r2SCAN meta-GGA predicts that cubic Nb2MnFe in Fm-3m, #225 has an imaginary part of the interband dielectric function at 3 eV of 23 and an imaginary part of the interband dielectric function at 5 eV of 16.

r2SCAN meta-GGA gives rhombohedral SrLa2Pd9 in R-3m, #166 an imaginary part of the interband dielectric function at 3 eV of 14 and an imaginary part of the interband dielectric function at 5 eV of 7.1.

r2SCAN meta-GGA gives tetragonal CrFeNi2 in P4/mmm, #123 an imaginary part of the interband dielectric function at 3 eV of 19 and an imaginary part of the interband dielectric function at 5 eV of 5.6.

r2SCAN meta-GGA predicts that rhombohedral MgZn6Ga12 in R-3, #148 has an imaginary part of the interband dielectric function at 0.5 eV of 227, an imaginary part of the interband dielectric function at 0.75 eV of 143, an imaginary part of the interband dielectric function at 1 eV of 95, an imaginary part of the interband dielectric function at 1.25 eV of 76, an imaginary part of the interband dielectric function at 1.5 eV of 51 and an imaginary part of the interband dielectric function at 2 eV of 25.

r2SCAN meta-GGA gives Mg4Zn3 in P63/m an imaginary part of the interband dielectric function at 0.5 eV of 99, an imaginary part of the interband dielectric function at 0.75 eV of 86, an imaginary part of the interband dielectric function at 1 eV of 81, an imaginary part of the interband dielectric function at 1.25 eV of 80, an imaginary part of the interband dielectric function at 1.5 eV of 52 and an imaginary part of the interband dielectric function at 2 eV of 25.

r2SCAN meta-GGA predicts that orthorhombic Ta3NiB3 in Cmcm, #63 has an imaginary part of the interband dielectric function at 0.5 eV of 63, an imaginary part of the interband dielectric function at 0.75 eV of 40, an imaginary part of the interband dielectric function at 1 eV of 28, an imaginary part of the interband dielectric function at 1.25 eV of 25, an imaginary part of the interband dielectric function at 1.5 eV of 22 and an imaginary part of the interband dielectric function at 2 eV of 19.

r2SCAN+rVV10 gives trigonal Bi4InTe7 in P-3m1, #164 an imaginary part of the interband dielectric function at 3 eV of 20 and an imaginary part of the interband dielectric function at 5 eV of 2.6.

r2SCAN meta-GGA predicts that tetragonal CrMnFe2N in P4/mmm, #123 has an imaginary part of the interband dielectric function at 0.5 eV of 32, an imaginary part of the interband dielectric function at 0.75 eV of 18, an imaginary part of the interband dielectric function at 1 eV of 21, an imaginary part of the interband dielectric function at 1.25 eV of 23, an imaginary part of the interband dielectric function at 1.5 eV of 18 and an imaginary part of the interband dielectric function at 2 eV of 19.

r2SCAN meta-GGA gives Ti2PtN in R-3m an imaginary part of the interband dielectric function at 0.5 eV of 63, an imaginary part of the interband dielectric function at 0.75 eV of 70, an imaginary part of the interband dielectric function at 1 eV of 47, an imaginary part of the interband dielectric function at 1.25 eV of 27, an imaginary part of the interband dielectric function at 1.5 eV of 25 and an imaginary part of the interband dielectric function at 2 eV of 15.

r2SCAN meta-GGA predicts that orthorhombic HfTaC in Pnma, #62 has an imaginary part of the interband dielectric function at 3 eV of 13 and an imaginary part of the interband dielectric function at 5 eV of 10.

r2SCAN meta-GGA gives monoclinic Pd3Ag4Au2 in C2/m, #12 an imaginary part of the interband dielectric function at 0.5 eV of 74, an imaginary part of the interband dielectric function at 0.75 eV of 33, an imaginary part of the interband dielectric function at 1 eV of 25, an imaginary part of the interband dielectric function at 1.25 eV of 20, an imaginary part of the interband dielectric function at 1.5 eV of 18 and an imaginary part of the interband dielectric function at 2 eV of 14.

r2SCAN meta-GGA predicts that Sc4MgRh3 in P4/mmm has an imaginary part of the interband dielectric function at 3 eV of 12 and an imaginary part of the interband dielectric function at 5 eV of 9.9.

r2SCAN meta-GGA predicts that hexagonal Pt2GaSb in P-6m2, #187 has an imaginary part of the interband dielectric function at 0.5 eV of 11, an imaginary part of the interband dielectric function at 0.75 eV of 18, an imaginary part of the interband dielectric function at 1 eV of 18, an imaginary part of the interband dielectric function at 1.25 eV of 19, an imaginary part of the interband dielectric function at 1.5 eV of 21 and an imaginary part of the interband dielectric function at 2 eV of 13.

r2SCAN meta-GGA predicts that YNiAs in P-6m2 has an imaginary part of the interband dielectric function at 0.5 eV of 26, an imaginary part of the interband dielectric function at 0.75 eV of 2.1, an imaginary part of the interband dielectric function at 1 eV of 10, an imaginary part of the interband dielectric function at 1.25 eV of 16, an imaginary part of the interband dielectric function at 1.5 eV of 16 and an imaginary part of the interband dielectric function at 2 eV of 12.

r2SCAN meta-GGA predicts that η-W6Fe6C has an imaginary part of the interband dielectric function at 3 eV of 19 and an imaginary part of the interband dielectric function at 5 eV of 13.

r2SCAN meta-GGA gives tetragonal ZrTaSb in I4/mmm, #139 an imaginary part of the interband dielectric function at 3 eV of 12 and an imaginary part of the interband dielectric function at 5 eV of 12.